DFT results

Compound	Space group	Theory	Energy of formation [eV/atom]	experiment
monoclinic HgBiSb	C2/m	r²SCAN+rVV10	0.05	-
rhombohedral Tl4La3CeSe8	R-3m	r²SCAN+rVV10	-1.63	-
monoclinic Y6BiAs2S3	C2/m	DFT-r2SCAN	-1.90	-
rutile HfO2	-	DFT-r2SCAN	-3.76	HfO2 (phase not stated): formation enthalpy = -271 kcal/mol (298 K)
tetragonal LaPd6Zn	P4/mmm	DFT-r2SCAN	-0.54	-
trigonal BaCd2F6	P-31m	DFT-r2SCAN	-2.99	-
orthorhombic YFe2C2	Fddd	DFT-r2SCAN	-0.13	-
Au2SiTe3	Imm2	r²SCAN+rVV10	0.04	-
triclinic C15H12Cl2O2	P-1	r²SCAN+rVV10	-0.19	-
rhombohedral K4U3HfS8	R-3m	r²SCAN+rVV10	-1.74	-
tetragonal ordered TlI0.8Cl0.2	I4	r²SCAN+rVV10	-0.79	-
monoclinic TaNb2W2Mo4	C2/m	DFT-r2SCAN	-0.07	-
tetragonal Ag3As	I4/mmm	DFT-r2SCAN	0.10	-
monoclinic Ba7SrPt3	Cm	r²SCAN+rVV10	-0.56	-
Rb2CaP2O6	R-3m	DFT-r2SCAN	-2.65	-
La7Ru2Sn2	Imm2	DFT-r2SCAN	-0.50	-
monoclinic RbScGeS3	P21/m	r²SCAN+rVV10	-1.47	-
Mg4RhPt3	I4/mmm	DFT-r2SCAN	-0.82	-
orthorhombic Ca6Ag5Si	Cmmm	DFT-r2SCAN	-0.32	-
monoclinic Tl3UGe2Se6	C2/m	r²SCAN+rVV10	-0.66	-
monoclinic CaSbCl6	C2/m	r²SCAN+rVV10	-1.57	-
trigonal PdAu2Zn7	P3m1	DFT-r2SCAN	-0.16	-
monoclinic Cs4Bi2O5	Cm	r²SCAN+rVV10	-1.50	-
tetragonal HfFe2Si2	I4/mmm	DFT-r2SCAN	-0.49	-
CaMgPuN3	P21/m	DFT-r2SCAN	-1.19	-
orthorhombic Sr2Pd3Sb2As	Immm	DFT-r2SCAN	-0.92	-
trigonal BaAgRhF6	P312	DFT-r2SCAN	-2.46	-
TiSb	P63/mmc	DFT-r2SCAN	-0.51	-
monoclinic SnP2O6	Cc	DFT-r2SCAN	-2.11	-
orthorhombic Ca3Pt5Al6	Pmmn	DFT-r2SCAN	-1.04	-
monoclinic ordered SnSe0.8S0.2	C2/m	r²SCAN+rVV10	-0.43	-
FePd2Pt3	Cmmm	DFT-r2SCAN	-0.21	-